Calculated properties

Crystal & Space group & Method & Cell volume per atom [Å³/atom] \\
\hline
Bi2PoSe2 & R3m & r²SCAN+rVV10 & 31 \\